First-principles data

| formula | case | functional | remark | ε(+2/+1) relative to the valence band maximum of bixbyite In₂O₃ [eV] | transition level below conduction band of bixbyite In2O3 (+2/+1) [eV] | defect level (+2/+1) above EV of a-Al₂O₃ [eV] | trap level (+2/+1) below EC of a-Al₂O₃ [eV] |
|---|---|---|---|---|---|---|---|
| V_O near the a-Al₂O₃/bixbyite-In₂O₃(001) interface | 4.7 Å into the bixbyite In2O3 from interface 1, at a site bonded to 4 In | hybrid DFT (HSE06) | one site in one model; this method missed its lab check | 2.60 | 0.01 | 2.72 | 2.72 |